| Formula | Symmetry | Functional | Elastic constant C33 [GPa] | Elastic constant C44 [GPa] | Poisson's ratio (Hill average) | Longitudinal speed of sound in a polycrystal [km/s] | Transverse speed of sound in a polycrystal [km/s] | Elastic Debye temperature [K] |
|---|---|---|---|---|---|---|---|---|
| rhombohedral tantalum niobium tungsten carbide Ta2NbWC3 | R3m, #160 | PBEsol | 527.6 | 143.9 | 0.280 | 6.220 | 3.440 | 500.6 |